Calculated properties

compound, system, theory, remark, result
adsorbed S atom on CoSi(100) with mixed Co–Si termination, "S coverage 1.3 atoms/nm², lowest-energy site", rev-vdW-DF2, -, "ν_min(S) (lowest of 3 modes, fixed host) 146 cm^-1; S vibrational frequency (second highest of three modes, frozen lattice) 234 cm^-1; ν_max(S) (highest of 3 modes, fixed host) 355 cm^-1"
saddle-point configuration for an inward S hop at the Ir(111) surface, "1.7 S atoms per nm², between the lowest-energy site up to 2.15 Å below the surface and the lowest-energy site 2.15–4.3 Å below it", rev-vdW-DF2, the saddle leads to a state with a displaced host atom, "wavenumber ν̃ of the lower of two localised S modes across the path in a static lattice 291 cm^-1; S vibrational frequency (higher of two transverse modes, frozen lattice) 487 cm^-1"
interstitial S atom beneath the Al(111) surface, "2.0 × 10¹⁴ S atoms/cm², most stable position down to a depth of 2.15 Å", rev-vdW-DF2, a host atom moved far off its site, "ν_min(S) (lowest of 3 modes, fixed host) 207 cm^-1; S vibrational frequency (second highest of three modes, frozen lattice) 216 cm^-1; ν_max(S) (highest of 3 modes, fixed host) 302 cm^-1"
subsurface interstitial S under the Si-terminated C54-TiSi2(111) surface, "axes a < b < c, 1.5 S atoms/nm², most stable site 2.15 to 4.3 Å deep", rev-vdW-DF2, "the clean surface is partly reconstructed; metastable, as a structure with a displaced host atom lies over 1 eV lower", "ν_min(S) (lowest of 3 modes, fixed host) 256 cm^-1; S vibrational frequency (second highest of three modes, frozen lattice) 273 cm^-1; ν_max(S) (highest of 3 modes, fixed host) 480 cm^-1"